tetragonal Ga2Te5 (I4/m), Nb_Ga, 6.25% Nb-doped
functional: DFT-PBEsol
total spin magnetic moment of the cell: 2 Bohr magnetons
maximum atom-resolved spin moment: 1.218 Bohr magnetons

LiLuC2O6 (R-3), Ti substituting for Lu, 1 in 4
functional: DFT (r2SCAN)
total spin magnetic moment of the cell: 1 Bohr magnetons
maximum atom-resolved spin moment: 0.809 Bohr magnetons